Calculated properties

At the LAK with a full core hole on r2SCAN geometries level, an O atom (neighbours Ga at 1.82 Å (which has 4 O), Ga at 1.89 Å (4 O), Zn at 1.97 Å (4 O)) in low-density a-InGaZnO₄ model with ρ = 5.53 g·cm⁻³ (defect-free, quenched sample 7, 1 eV broadening, energy scale calibrated to ZnO's measured peak) (remark: not checked against measurements; a learned potential made the glass) shows an O K-edge XAS cross section at the maximum of the sole peak of 1.64 Mb.